DFT results

formula; space group; method; remark; energy difference ΔE with respect to the I4mm phase [meV/atom]
TiNbSb; I4/mmm; r2SCAN+rVV10; doubtful: it includes the strain energy of another functional's geometry; -65.48
HfTiAg; P4/nmm; WC; doubtful: it includes the strain energy of another functional's geometry; 82.08